PbPoO3 [P41] by HSE06 with spin-orbit coupling → α_R (CBM, HSE06) 1.04 eV Å, uniaxial spin fraction at the CB edge (HSE06) 37 %, overall single-axis fraction of the CBM spin texture (HSE06) 36 %, valley splitting energy at the top of the valence band with the HSE06 hybrid functional 0.000 meV, direct–fundamental bandgap difference ΔE_g in HSE06 with SOC 0.42 eV
CuIn3 [P4/mmm] by r²SCAN → net spin moment 0.00 Bohr magnetons per atom
Cu3InSe4 [P-4m2] by PBEsol → volume 21.8 Å³ per atom
KTlF2 [P4mm] by r²SCAN → volumetric mass density 5.73 g cm⁻³, formation energy ΔE_cp relative to the most competing phases 33 meV atom⁻¹, E_coh 3.55 eV/atom
LiP3Zn4 [R3m] by LAK → calculated band-gap energy 0.88 eV
AgSb2Yb [P4/nmm] by r2SCAN+rVV10 → net spin moment 0.00 Bohr magnetons per atom
Li2NiZnGa2 [P-3m1] by r²SCAN → G 48 GPa, Young's modulus of elasticity 120 GPa
AlMgPd [P4/nmm] by r²SCAN → volume 18.4 Å³ per atom
Ba3NSb [R3m], element: Ba by r2SCAN+rVV10, harmonic → lowest optical phonon frequency ω_opt(Γ) in r2SCAN (< 0 if imaginary) 31 1/cm, r2SCAN maximum zone-center phonon frequency without the nonanalytic correction 207 1/cm, softest cell-doubling zone-boundary phonon in r2SCAN (imaginary frequencies given as negative) -2 1/cm, maximum phonon frequency (r2SCAN) 394 1/cm
CuLi3S2 [Ibam] by a calculation of effective masses (r2SCAN on HSE06's structure, without spin-orbit coupling) → hole effective mass in the lightest direction 0.55 m₀, largest principal effective mass of holes 1.92 m₀, splitting between the top two valence bands at the VBM 0.43 eV, minimum energy separation to the next conduction band for states near the CBM 0.60 eV, smallest energy separation to the next band among states near the valence band maximum 0.36 eV
As2HfZn [P3m1] by HSE06 → volume 21.8 Å³ per atom
CsHfIO6 [P312] by HSE06 → calculated minimum direct band gap 4.00 eV